Calculated properties

DFT-r2SCAN gives tetragonal W$_{6}$VTi (space group P4/mmm) a phonon contribution to the basal-plane electrical resistivity at 300 K of 5.366 μΩ-cm, a phonon-limited resistivity along the c axis at 300 K of 5.341 μΩ-cm, an electron-phonon coupling constant λ of 0.210 and an electron mean free path at 300 K of 17.50 nm.
DFT-PBEsol gives tetragonal Mo$_{5}$Ti$_{2}$Nb (space group I4/mmm) (using the NbW$_{2}$Mo$_{5}$ cell parameters) a phonon contribution to the basal-plane electrical resistivity at 300 K of 9.561 μΩ-cm, a phonon-limited resistivity along the c axis at 300 K of 9.260 μΩ-cm, an electron-phonon coupling constant λ of 0.499 and an electron mean free path at 300 K of 6.791 nm.